Calculated properties

According to DFT (PBEsol), NiCoSc6 (Pmmm) (uniaxial [010] strain of +1.2%) has a unit-cell edge length a of 3.141 Å, a unit cell dimension b of 6.394 Å, a cell parameter along the c axis of 7.771 Å, a density ρ of 4.122 g cm⁻³, a mean nearest-neighbor separation of 2.793 Å and a shortest Sc nearest-neighbour distance of 2.672 Å. According to hybrid DFT (HSE06), Bi4Ag2Au (C2/m) has an E_form of 0.03 eV/atom. At the hybrid DFT (HSE06) level, GaInPAs (Pmm2) (at 2 GPa) shows a calculated smallest direct gap of 1.298 eV. According to r2SCAN+SOC, Mo3W4 (R-3m) has a V/N of 15.8 Å^3/atom. According to TM, SnPt6Ta (P4/mmm) has a V/N of 15.8 Å^3/atom. As measured, MnRbCl3 (phase not stated) has an ordered moment of 3.9 μB (for Mn, 4.2 K, from (100)+(003)+(101) magnetic lines, neutron diffraction). According to DFT (r2SCAN), MnRbCl3 (P4/mbm) (uud spin arrangement) has a highest spin magnetic moment among all atomic sites of 4.524 Bohr magnetons and an energy difference ΔE with respect to the FM-initialised solution of -21.53 meV per Mn atom. At the AM05 level, cubic perovskite TaSrO3 (Pm-3m) (+1.5% (110) biaxial strain) shows a DOS within ~0.2 eV of EF of 0.230 states/eV per atom, a ΔE vs. the undeformed cell of 4.881 meV atom⁻¹ and an average in-plane stress (tensile positive) of 4.192 GPa. According to rVV10, Pd6MnTa (P4/mmm) (remark: doubtful) has a magnetocrystalline anisotropy energy (MAE, easy axis positive) of 0.033 meV atom⁻¹ and a uniaxial magnetocrystalline anisotropy constant Ku (positive for easy axis) of 0.337 MJ/m³.